formula; symmetry; theory; remark; bulk modulus [GPa]; measured
VCr3Ru4; Im-3m; DFT (PBEsol); -; 261; -
Al3Ni2CoZrHf2; No. 38; SevenNet-0 (machine-learned potential); -; 122; -
VCoSrBaO6; No. 216; DFT (r2SCAN); -; 185; -
GaTi4C2S; No. 187; DFT (PBEsol); -; 167; -
Zn2Si2P3Sb; No. 5; DFT (r2SCAN); -; 81; -
SnAg2Ba2; No. 15; PET-MAD-S 1.6 (machine-learned potential); -; 36; -
Sc4P3S; No. 65; DFT (r2SCAN); -; 104; -
ordered Sn0.5Si0.5C3; No. 82; GFN1-xTB (tight binding); -; 289; -
double perovskite Ba2NaO6I; -; MACE-MPA-0 (machine-learned potential); -; 71; -
Ga3Ni12V; No. 123; DFT (r2SCAN); doubtful; 213; -
Cu9NiLi2; No. 164; hybrid DFT (HSE06); -; 102; -
InNi2Te; No. 57; DFT (PBEsol); -; 117; -
Cu4YAs2; No. 136; DFT (PBEsol); -; 122; -
ordered Ba0.8Ca0.2F2; No. 87; PET-MAD-S 1.6 (machine-learned potential); -; 64; -
Zn2Si2PSbAs2; C2; PET-MAD-S 1.6+D3(BJ) (machine-learned potential); -; 71; -
AlNiPt2Co2; No. 99; PET-OMat-S (machine-learned potential); -; 172; -
CrZrB; No. 129; SevenNet-0 (machine-learned potential); -; 113; -
IrCs4S2O2; No. 2; SevenNet-0 (machine-learned potential); -; 19; -
Ni2HfB2; No. 139; DFT (PBEsol); -; 257; -
Zn2Hg2MgSe5; No. 119; DFT (PBEsol); -; 55; -
Gd2S3-type yttrium(III) oxide; -; hybrid DFT (HSE06); -; 151; Y2O3 (Ia-3): bulk modulus 145 GPa
AuPdV; No. 107; DFT (PBEsol); -; 200; -
AgAuCaSr; No. 216; MACE-MPA-0 (machine-learned potential); -; 33; -
Nb3Se; No. 223; DFT (PBEsol); -; 181; -